First-principles data

Q: What does PBEsol give for rhombohedral BiAlO₃ [R3c, #161]?
A: The electron effective mass is 0.41 m_e.